DFT results

With r²SCAN, we obtain for the yttrium copper aluminum germanide YCuAl4Ge2 in R-3m, no. 166 a G-modulus of 63.2 GPa, a Young's modulus E of 154 GPa, a Poisson coefficient of 0.22, a ρ of 4.49 g/cc, a modulus of hydrostatic compression of 89.8 GPa and an elastic anisotropy (universal index) of 0.18.